Within r²SCAN, an In atom (bonded to 5 O; to 6 O without the defect; 3.89 Å from the defect) at interstitial H (charge -1; as H on metal; nearest metals Ga at 1.6 Å, In at 2.0 Å, Ga at 2.9 Å, Ga at 3.1 Å and Ga at 3.1 Å) in underdense amorphous InGaZnO4 of density 5.24 g/cm³ (remark: such values missed their lab check, which had only other elements; a learned potential made the glass; usually not the lowest form at this charge) is found to have a ¹¹⁵In nuclear quadrupole coupling constant (C_Q) of -255 MHz and an asymmetry parameter η of the electric field gradient tensor of 0.60.